First-principles data

Crystal, Symmetry, Case, Functional, Remark, Surface energy [J/m2]
(100)-oriented PdAg2F5 surface, C2/c, 10.0 Å film, GGA-PBEsol, doubtful, 0.17